Calculated properties

MACE-MPA-0 (machine-learned potential) gives tetragonal Ni6TaSb in P4/mmm an elastic tensor component C44 of 84.48 GPa, an isotropic Poisson ratio (VRH) of 0.304, an aggregate compressional wave velocity VP of 5.173 km s⁻¹, a transverse elastic wave velocity in the polycrystal of 2.743 km s⁻¹ and a Debye temperature derived from elastic moduli of 391.1 K.